First-principles data

At the r²SCAN level, BaAg2Al in R-3m (on the lattice of BaCu2Al) shows a density of states within about 0.2 eV of the Fermi level of 0.463 states/eV per atom, a mean Fermi velocity of 6.721 10⁵ m/s, a Drude plasma energy (mean over directions) of 5.667 eV, a Drude plasma energy (in the basal plane) of 6.652 eV, a Drude plasma energy (along c) of 2.798 eV and a resistivity times mean free path, ρλ (mean over directions) of 13.41 10⁻¹⁶ Ω m².
According to GGA-PBEsol, Mg3AgCu2 in P4/mmm has a volume of 15.9 Å³/atom.
According to r²SCAN, V2Pd in Fmmm has a density of 8.389 g/cm³, a mean distance to the nearest neighbour of 2.570 Å, a lattice constant a of 3.284 Å, a lattice constant b of 4.122 Å, a lattice constant c of 12.18 Å and a shortest distance from Pd to another atom of 2.635 Å.
According to r²SCAN, Ba6Bi2SbBr3 in C2/m has a highest zone-centre vibration of the computed cell of 112.4 cm⁻¹ and an energy of mixing from Ba2SbBr and Ba2BiBr in the R-3m structure of 0.245 meV/atom.
According to r²SCAN, NiSiO3 in R-3 (-2.25% axial strain in the [0001] direction) has a largest spin moment on one atom of 1.677 μB, an energy relative to the unstrained cell of 4.756 meV/atom and a uniaxial stress, positive in tension of -7.761 GPa.
According to LDA, NaIrTe2 in P63/mmc has a calculated band gap of 0.34 eV.
At the GGA-PBEsol level, Ca3Sr3As4P2 in P-62m (on the lattice of Ba3Sr3As4P2) (remark: doubtful) shows a density of states within about 0.4 eV of the Fermi level of 0.146 states/eV per atom.
At the GGA-PBEsol level, Y2C electride ((0001)-plane biaxial strain: -0.8%) shows a density of states within about 0.2 eV of the Fermi level of 0.914 states/eV per atom, a mean Fermi velocity of 2.381 10⁵ m/s, an energy relative to the unstrained cell of 1.620 meV/atom and a mean in-plane stress, positive in tension of -1.520 GPa.